We ran HSE06+D3(BJ) on a neutral C vacancy (site 4 of 4) in AgC4NH3I (P-1) (60-atom cell, from the pure elements) (remark: doubtful: it includes the strain energy of another functional's geometry) and found that its defect formation energy is 3.6 eV.
We ran PET-OMat-S (machine-learned potential) on orthorhombic HfV$_2$P (Cmcm, no. 63) and found that its volume is 15 Å³ per atom.
When a sheet of rhombohedral aluminum chloride (R$\bar{3}$, no. 148) (3 ML) is calculated with rev-vdW-DF2, the computed band gap is 5.5 eV.
When a tetragonal BaPdInSn$_2$(100) slab (I4mm, no. 107) (film thickness 9.7 Å) is calculated with DFT (PBEsol), the surface energy is 0.8 J/m².
We ran BEEF-vdW on Pb substituting for Na in Fr2NaAlCl6 (Fm-3m) (1 in 4) and found that its substitution energy is 3.6 eV.
When a tetragonal IrCuZnGa(100) slab (I$\bar{4}$m2, no. 119) (film thickness 7.6 Å) is calculated with TM, the density of states within about 0.2 eV of the Fermi level is 0.405 states/eV per atom.
We ran EAM (force field) on tetragonal Mg$_5$Zr$_4$ (I4/mmm, no. 139) and found that its lowest optical phonon at the zone centre (negative if imaginary) is 108.1 cm⁻¹.
When tetragonal SrScHfPt$_2$ (I$\bar{4}$m2, no. 119) is calculated with r2SCAN+SOC, the density of states within about 0.2 eV of the Fermi level is 0.809 states/eV per atom.
We ran hybrid DFT (HSE06) on a vanadium substitutional on Mo in tetragonal molybdenum digermanide (substituted fraction x = 1/9) and found that its substitution energy is 0.1 eV.
When the (010) surface of La2NiTiO6 (P21/c) (5.5 Å film) is calculated with hybrid DFT (HSE06), the computed band gap is 3.9 eV.
We ran OFR2 on a neutral Ag vacancy (V$_\text{Ag}$) (site 2 of 4) in tetragonal Ag$_9$Ga$_2$Sn (P4/mmm, no. 123) (24-atom supercell, elemental reference states) (remark: doubtful: it includes the strain energy of another functional's geometry) and found that its defect formation energy is 0.6 eV.
We ran PET-OMat-S (machine-learned potential) on a tetragonal W$_5$RuIr$_4$(101) slab (P4/mmm, no. 123) (film thickness 10.9 Å) and found that its surface energy is 3.0 J/m².
When a neutral Sb-on-Al antisite (Sb$_\text{Al}$) in hexagonal Zr$_5$AlSb$_3$ (P6$_3$/mcm, no. 193) (36-atom supercell, elemental reference states) is calculated with DFT-LDA (remark: doubtful: it includes the strain energy of another functional's geometry), the defect formation energy is -0.2 eV.
We ran rev-vdW-DF2 on NbS2H (R3m) and found that its lowest optical phonon at the zone centre (negative if imaginary) is 250.0 cm⁻¹.
When a sheet of monoclinic AsSe$_2$ (C2, no. 5) (thickness 1 layer) is calculated with r2SCAN+D3(BJ), the electron affinity is 3.4 eV.
When RuFeSi (Cmcm) is calculated with DFT (PBEsol), the volume is 12 Å³ per atom.